With PBEsol+D3, we obtain for a (110)-oriented aluminum antimonide surface (10.9 Å film) (remark: doubtful: it includes the strain energy of another functional's geometry) a surface formation energy of 0.7 J m⁻².

With DFT (PBEsol), we obtain for the S_Cl defect in nantokite (cuprous chloride) (1 in 16) a computed largest gap near EF of 0.617 eV and a computed energy separation between the highest filled and lowest empty states of 0.000 eV. In experiments on undoped CuCl (F-43m), the band gap is 3.3 eV (approximate).

With r2SCAN meta-GGA, we obtain for a (100)-oriented Cu2As surface in P4/nmm, No. 129 (3.8 Å film) a N(E) within ~0.2 eV of EF of 0.883 states/eV per atom.

With DFT-LDA, we obtain for V3GeN in Cmcm, No. 63 a N(E) within ~0.4 eV of EF of 0.812 states/eV per atom.

With DFT (PBEsol), we obtain for a (010)-oriented V2CoSe4 surface in C2/m, No. 12 (5.0 Å film) a magnetic moment per atom of 0.1 Bohr magnetons per atom.

With PBE+D3(BJ), we obtain for Hg2CdZn3S6 in P1, No. 1 (remark: doubtful: it includes the strain energy of another functional's geometry) an enthalpy of mixing ΔH_mix from the Cm end members ZnHgS2 and ZnCdS2 of -0.197 meV atom⁻¹.

With DFT (PBEsol), we obtain for the Ti_Sc defect (site 3 of 3) in AlInSc6C2 in P4/mmm, No. 123 (1 in 18) a substitutional energy of 0.2 eV.

With AM05, we obtain for CsRbSnClI5 in Imm2 (remark: doubtful) a hole eff. mass (directional harmonic avg.) of 0.930 m_e.

Calculations on a (10-10)-oriented VSc2N3 surface in P-3m1, No. 164 (8.0 Å film) with DFT (PBE) yield a work function of 3.0 eV.

With DFT-LDA, we obtain for Tl4GeSnF12 in P-3m1 a unit-cell parameter a of 5.796 Å and a length of lattice vector c of 9.270 Å.

With PBE+D3(BJ), we obtain for a 2D form of MoSSe in P-3m1, No. 164 (2 layers) (remark: doubtful) an E_vac − E_CBM of 4.9 eV.

With DFT (PBEsol), we obtain for the neutral v_Rb defect in cubic rubidium calcium fluoride (40-atom cell, from the pure elements) (remark: doubtful: the cell's symmetry or starting geometry may have kept it from a lower structure) a defect formation energy of 6.2 eV.